First-principles data

formula & symmetry & functional & spin Hall conductivity in r2SCAN with the spin along its own flow [ħ/e S/cm] & spin Hall conductivity in r2SCAN [ħ/e S/cm] \\
\hline
orthorhombic tantalum hemicarbide (Ta2C) & Pbcn, #60 & r2SCAN, intrinsic part, bands filled at 300 K & 63 & -1044 \\
rhombohedral zirconium titanium nitride (Zr3TiN4) & R-3m, #166 & r2SCAN, intrinsic part, bands filled at 300 K & 42 & -54 \\
monoclinic BiTeSe3 & P21/m, #11 & r2SCAN, intrinsic part, bands filled at 300 K & 115 & 3 \\
orthorhombic intermetallic Ca2In5Bi & Pbam, #55 & r2SCAN, intrinsic part, bands filled at 300 K & 226 & 987 \\
tetragonal tin telluride (SnTe3) & P4/mmm, #123 & r2SCAN, intrinsic part, bands filled at 300 K & 4 & -69 \\
tetragonal yttrium mercury telluride (Y5HgTe4) & I4/m, #87 & r2SCAN, intrinsic part, bands filled at 300 K & 25 & -239 \\
tetragonal intermetallic Pd2Au2Al & I4/mmm, #139 & r2SCAN, intrinsic part, bands filled at 300 K & 40 & 161 \\
Cs2AuHg & Amm2 & r2SCAN, intrinsic part, bands filled at 300 K & 144 & -109 \\